Calculated properties

With optB88-vdW on rev-vdW-DF2 geometries, we obtain for an ordered monolayer of the phosphonic acid C6H6F9O3P (R-PO(OH)2 → RPO3H* + ½ H2, R = 1H,1H,2H,2H-perfluorohexyl) on pristine (110) face of RuAl (grafting density 2.28 molecules/nm², 2 per simulation cell) (remark: this kind of calculation missed its lab check; r2SCAN+rVV10's magnetism here may be an artefact; such changes were mostly too negative; noisy by about 0.05 eV) a change in work function on coating of -0.16 eV.
With optB88-vdW//rev-vdW-DF2, we obtain for the reaction W(CH3)* → W* + CH3* on Si-terminated tetragonal WSi2(112) precovered with 4.8 CH per nm² (A = 1.24 nm²) (remark: the same calculation in rev-vdW-DF2 missed its lab check on clean surfaces' barriers; the surface itself rearranges; only an estimate, as no saddle converged) an activation barrier from the adsorbed reactant of 1.34 eV and an energy of the transition state less that on the clean surface, both relative to the gas of 0.84 eV.
With rev-vdW-DF2, we obtain for SiH2Cl2 adsorbed on bare WC(0001), ending in W (coverage 1.14 per nm², intact) (remark: the same calculation in r2SCAN+rVV10 missed its lab check; at best metastable, as a reacted form is lower in r2SCAN+rVV10) an adsorption energy (negative if bound) of -2.78 eV.
With binary-encounter-Bethe (BEB) theory on G0W0 levels//ωB97X-D3(BJ), we obtain for gaseous Ga(hfac) (name: (hexafluoroacetylacetonato)gallium) (remark: not checked against measurements) a total electron-impact ionization cross section at 70 eV of 20.0 Å², a total electron-impact ionization cross section at 100 eV of 21.0 Å², a total electron-impact ionization cross section at 200 eV of 18.8 Å², a total electron-impact ionization cross section at 500 eV of 12.3 Å² and a total electron-impact ionization cross section at 1000 eV of 7.87 Å².
With DD-PBE0 on HSE06 geometries, we obtain for W on Hf's site in HfZrO4 [Pc] (polar orthorhombic phase, Hf and Zr in alternate (001) planes, charge +1, spin 1/2, about C1 symmetry, nucleus: W with 7 O at 1.93 to 2.21 Å, part of the defect and with the most spin) a net spin on the atom (in its Voronoi cell) of 0.744 electrons.
With rev-vdW-DF2//r2SCAN+rVV10, we obtain for the ligand transfer O* + TaF5 → O-TaF4* + F*, which hands F to a top Hf atom (originally bonded to 6 O) on clean m-HfO<sub>2</sub>(-111) (cell area 1.31 nm²) (remark: not checked against measurements; the ligand ends on another atom) a reaction energy (from the separated reactants to the product, at the best site found) of -2.99 eV.
With r2SCAN on HSE06 geometries, we obtain for Hf on Al's site next to Ti on Al's site in wurtzite AlN [P63mc] (charge 0, spin 1, about C1 symmetry, nucleus: N with 3 Al at 1.88 to 1.90 Å and 1 Hf at 2.09 Å, 4.8 Å from the atom with the most spin) (remark: in a test radical the isotropic part was over 25% off the all-electron value) an isotropic ¹⁴N hyperfine coupling a of 3.65 MHz and an axial ¹⁴N hyperfine coupling b (A∥ = a + 2b) of 0.61 MHz.
With HSE06-D3(BJ)//r2SCAN+rVV10 with a ωB97M-V cluster correction, we obtain for the reaction O-H* + O-Ga(NMe2)2* → (O)2Ga(NMe2)* + HNMe2 (later ligand exchange; following O-H* + Ga(NMe2)3 → O-Ga(NMe2)2* + HNMe2; the grafted Ga is bonded to one O and one OH of the surface) on amorphous SiO<sub>2</sub> with a surface OH density of 4.1 nm⁻² (simulation cell of area 1.45 nm²) (remark: r2SCAN+rVV10 missed its lab check on barriers; one patch of a glass that a learned potential made; the starting surface has a lower form) an activation barrier (from the start of the path) of 0.05 eV and a reverse barrier (from the adsorbed products) of 0.14 eV.
Calculations on the added Mo atom (originally bonded to 4 Mo) carrying 5 CO on Mo(110) with one atom added on the surface (cell area 1.75 nm²) with r2SCAN+rVV10 (remark: a ligand lies nearer to the terrace than to the adatom; a state may be metastable) yield a length of the Mo atom's shortest bond to the surface of 2.67 Å and a number of the Mo atom's remaining bonds to the surface of 4.
With HSE06 ΔSCF on r2SCAN+rVV10 geometries, we obtain for an N atom (in C12H33HfN4; bonded to 2 C and Hf; N-C 1.47 Å, N-Hf 2.11 Å) of reacted Hf(NEtMe)4 (turned into C12H33HfN4 (with H from the slab, on O)) on (111) facet of In<sub>2</sub>O<sub>3</sub> in the bixbyite structure, hydroxylated to 3.4 bridging OH per nm² (surface coverage 0.56 nm⁻²) (remark: its lab check passed, but had no case like this; other products may be lower) a core-level N 1s binding energy (from the vacuum level of the adsorbate-free surface, calibrated to one measured line) of 402.64 eV.
With RPBE//rev-vdW-DF2, we obtain for the reaction Zr(CH3)Cp2Cl* → ZrCp2Cl* + CH3* on Al-terminated D023-ZrAl3(110) (remark: only an estimate, as no saddle converged) an activation barrier from the adsorbed reactant of 0.58 eV.
Calculations on a Ge monomer on Ru(10-10) with r2SCAN+rVV10 (remark: not checked against measurements; the slab's magnetism may be an artefact) yield an adsorption energy from the free atom (negative if bound) of -5.829 eV.
Calculations on RhCl(CO) on Rh(211) with 15.0 preadsorbed O atoms per nm² (A = 1.07 nm²) with optB88-vdW//rev-vdW-DF2 (remark: the same calculation in rev-vdW-DF2 missed its lab check on clean surfaces; the surface itself rearranges; the layer rearranges into a higher form than its reference, and a lower one may exist; the search may have missed a lower arrangement of the layer; it binds differently on the clean surface) yield a change in adsorption energy from the clean surface (positive if weaker) of 1.48 eV.
With optB86b-vdW on r2SCAN geometries, we obtain for Mg migration by the vacancy mechanism in Ta2AlC [P63/mmc] (on Al's site, paired with a vacancy of Al) (remark: not checked against measurements; activation energies built on it missed their lab check) a migration barrier (within the (001) plane) of 0.81 eV and a top of the highest hop in which the guest moves (above the lowest guest-vacancy pair) of 0.81 eV.
Calculations on cubic cobalt disilicide [Fm-3m] (CaF2-type lattice under a superposed triaxial tension of 2 GPa, sheared in the (001) plane in the [110] direction, other stresses relaxed, referenced to the hydrostatic state) with PBEsol (remark: past the first instability in r2SCAN) yield a true shear stress (at 14% shear strain) of 9.77 GPa, a true shear stress (at 17.5% shear strain) of 11.5 GPa, a true shear stress (at 21% shear strain) of 15.1 GPa, a true shear stress (at 24.5% shear strain) of 18.6 GPa, a true shear stress (at 28% shear strain) of 21.6 GPa and a true shear stress (at 31.5% shear strain) of 23.7 GPa.
Calculations on ruthenium atoms randomly occupying tungsten lattice sites in cubic wolfram [Im-3m] (3.0 defects per 100 lattice sites, static lattice, directionally averaged) with LDA + Kubo-Greenwood on PBEsol geometries yield a residual resistivity of 10.0 μΩ cm and a residual resistivity per defect concentration of 3.3 μΩ cm per % of sites.